Calculations on GeSi3C4 in Cm (-2% biaxial strain in the (001) plane) with GGA-PBE yield a longest C bond length in the first coordination shell of 1.893 angstrom and a (001) out-of-plane strain of 0.771 %. Calculations on KLaC2O6 in Cm ((001) biaxial strain, ε = +1.5%) with GGA-PBEsol yield a longest C bond length in the first coordination shell of 1.321 angstrom and a (001) out-of-plane strain of -1.333 %. With GGA-PBE, we obtain for HfZrNb3CN4 in Imm2 a longest C bond length in the first coordination shell of 2.270 angstrom. With r²SCAN, we obtain for GeC5Si2 in Cm (-1% uniaxial deformation along [100]) a longest C bond length in the first coordination shell of 2.012 angstrom and an average transverse strain of 0.110 %. With GGA-PBEsol, we obtain for Si6C5Ge in Cm (-1.6% uniaxial strain along [001]) a longest C bond length in the first coordination shell of 1.984 angstrom and an average transverse strain of 0.360 %. Calculations on WC in Cmcm (-1.2% uniaxial deformation along [100]) with GGA-PBEsol yield a longest C bond length in the first coordination shell of 2.180 angstrom and an average transverse strain of 0.436 %. Calculations on BaNCTeCl in P21/m ((100) biaxial strain, ε = +2.4%) with GGA-PBE yield a longest C bond length in the first coordination shell of 1.184 angstrom and a (100) out-of-plane strain of -1.518 %. With GGA-PBEsol, we obtain for Si2GeC in Cm (+2% uniaxial deformation along [010]) a longest C bond length in the first coordination shell of 2.050 angstrom and an average transverse strain of -0.634 %. Calculations on ZrTaC2 in Pmm2 with GGA-PBEsol yield a longest C bond length in the first coordination shell of 2.340 angstrom. With GGA-PBEsol, we obtain for Zr3MoC4 in C2/m (+4.5% uniaxial strain along [001]) a longest C bond length in the first coordination shell of 2.417 angstrom and an average transverse strain of -0.951 %. Calculations on Si6Ge3CSn2 in P1 ((010) biaxial strain, ε = +2%) with GGA-PBEsol yield a longest C bond length in the first coordination shell of 2.090 angstrom and a (010) out-of-plane strain of -1.470 %. Calculations on Hf2ZrC3 in Cmcm (-0.8% biaxial strain in the (001) plane) with GGA-PBE yield a longest C bond length in the first coordination shell of 2.344 angstrom and a (001) out-of-plane strain of 0.324 %. Calculations on Zr5CN4 in C2/m ((100) biaxial strain, ε = +2%) with r²SCAN yield a longest C bond length in the first coordination shell of 2.321 angstrom and a (100) out-of-plane strain of -1.213 %. With GGA-PBEsol, we obtain for ZrTa2Mo3C6 in P2/m ((001) biaxial strain, ε = +0.8%) a longest C bond length in the first coordination shell of 2.287 angstrom and a (001) out-of-plane strain of -0.618 %. Calculations on Ti2CN in Pmm2 with r²SCAN yield a longest C bond length in the first coordination shell of 2.183 angstrom. Calculations on SnSi5C6 in C2 ((100) biaxial strain, ε = +2.4%) with r²SCAN yield a longest C bond length in the first coordination shell of 2.149 angstrom and a (100) out-of-plane strain of -0.639 %. With GGA-PBEsol, we obtain for Sc3RuC4 in Immm ((001) biaxial strain, ε = -1%) a longest C bond length in the first coordination shell of 1.424 angstrom and a (001) out-of-plane strain of 0.591 %. With r²SCAN, we obtain for Ge3Si8C in Cm (-4.5% uniaxial deformation along [100]) a longest C bond length in the first coordination shell of 2.128 angstrom and an average transverse strain of 1.127 %. With GGA-PBE, we obtain for ZnSnCSe in I212121 a longest C bond length in the first coordination shell of 2.183 angstrom. Calculations on Fe2Co2BC in Pm (+1.5% uniaxial deformation along [100]) with GGA-PBEsol yield a longest C bond length in the first coordination shell of 1.918 angstrom and an average transverse strain of -0.638 %. Calculations on Nb5V2C3N4 in Imm2 ((001) biaxial strain, ε = +2.4%) with GGA-PBEsol yield a longest C bond length in the first coordination shell of 2.216 angstrom and a (001) out-of-plane strain of -1.784 %. With r²SCAN, we obtain for CSi7 in Amm2 ((100) biaxial strain, ε = +2.4%) a longest C bond length in the first coordination shell of 2.135 angstrom and a (100) out-of-plane strain of -1.084 %. With r²SCAN, we obtain for GeC3O8 in C2 (+4.5% biaxial strain in the (001) plane) a longest C bond length in the first coordination shell of 1.530 angstrom and a (001) out-of-plane strain of -3.069 %. Calculations on Ge3C5 in Cm (6 GPa) with rev-vdW-DF2 yield a longest C bond length in the first coordination shell of 1.747 angstrom and a ΔV/V_0 of -8.430 %. Calculations on SnSi2CGe2 in Imm2 ((010) biaxial strain, ε = +1.2%) with GGA-PBE yield a longest C bond length in the first coordination shell of 1.897 angstrom and a (010) out-of-plane strain of -0.498 %. With GGA-PBEsol, we obtain for Si9C in Imm2 a longest C bond length in the first coordination shell of 2.084 angstrom. With GGA-PBEsol, we obtain for Nb4CP3 in Pmmm (15 GPa) a longest C bond length in the first coordination shell of 2.398 angstrom and a ΔV/V_0 of -6.538 %. Calculations on ZrTa2WC4 in Cmmm ((010) biaxial strain, ε = +1%) with GGA-PBE yield a longest C bond length in the first coordination shell of 2.320 angstrom and a (010) out-of-plane strain of -0.307 %. Calculations on Ti4CN3 in Cmmm with GGA-PBEsol yield a longest C bond length in the first coordination shell of 2.107 angstrom. Calculations on Ti8CN3 in C222 with GGA-PBEsol yield a longest C bond length in the first coordination shell of 2.079 angstrom. Calculations on TiTa2NbC4 in C2/m (-1% uniaxial strain along [100]) with r²SCAN yield a longest C bond length in the first coordination shell of 2.249 angstrom and an average transverse strain of 0.233 %. Calculations on Ta3WVC5 in Imm2 with GGA-PBEsol yield a longest C bond length in the first coordination shell of 2.221 angstrom.